## monoclinic hafnia in P21/c, #14, hafnium-site nickel (Ni(Hf)), charge +2, spin 1, about C1 symmetry
PBEsol on HSE06 geometries results
remark: a lower, rearranged state exists
net spin on all the Hf atoms: -0.06 electrons
net spin on all the Ni atoms: 0.01 electrons
net spin on all the O atoms: 2.05 electrons